## Al4NiPt4Ru3 (space group Cm), neutral V_Al (next to 3 Al, 4 Pt and 3 Ru), supercell of 36 atoms
DFT-HSE06 results
DOS within ~0.4 eV of EF: 0.504 states/eV per atom

## B2 cobalt monosilicide
r2SCAN+rVV10 results
DOS within ~0.4 eV of EF: 0.491 states/eV per atom
near-EF spin polarization: -63.49 %
maximum spin magnetic moment on a single atom: 0.968 μ_B

## Al6PtBa (space group P4/mmm), neutral Pt_Al (5-fold site), supercell of 32 atoms
DFT-HSE06 results
DOS within ~0.4 eV of EF: 0.279 states/eV per atom

## PbSnPd4Sc4 (space group P4/m)
LAK results
DOS within ~0.4 eV of EF: 0.466 states/eV per atom

## rutile VO2 (space group P42/mnm), W substituting for V, 25% W
DFT-PBEsol results
DOS within ~0.4 eV of EF: 0.495 states/eV per atom
near-EF spin polarization: 57.23 %
total magnetization of the cell: 4.623 μ_B
maximum spin magnetic moment on a single atom: 1.417 μ_B

## AlCo5NbTi (space group P4/mmm), vanadium substitutional on Ti, site fraction 1/4
DFT-PBEsol results
DOS within ~0.4 eV of EF: 0.640 states/eV per atom
near-EF spin polarization: -12.74 %
total magnetization of the cell: 2.064 μ_B
maximum spin magnetic moment on a single atom: 0.347 μ_B

## Pd3PtSr2 (space group R-3m), neutral V_Pd, supercell of 24 atoms
OFR2 results
DOS within ~0.4 eV of EF: 0.440 states/eV per atom

## MgZnRhO4 (space group Imma), B substituting for Zn, 1 in 4
DFT-PBEsol results
DOS within ~0.4 eV of EF: 0.517 states/eV per atom
near-EF spin polarization: -12.60 %
total magnetization of the cell: 1.443 μ_B
maximum spin magnetic moment on a single atom: 0.267 μ_B